{"formula": "Tl3GaSb4", "sg": "P-43m", "xc": "HSE06 with spin-orbit coupling", "band gap by HSE06 with spin-orbit coupling [eV]": 0.00, "inversion energy by HSE06 (negative if inverted) [eV]": -1.33}
{"formula": "AgAu2AsS4(211) surface", "sg": "No. 121", "xc": "r2SCAN meta-GGA", "remark": "perhaps lowered by a distortion", "surface energy [J/m2]": 0.1}
{"formula": "MnFeIn2O6", "sg": "No. 59", "xc": "r²SCAN+U", "bulk modulus [GPa]": 186}
{"formula": "NaCo2O4", "sg": "No. 11", "xc": "r²SCAN+U", "volume [Å³/atom]": 11}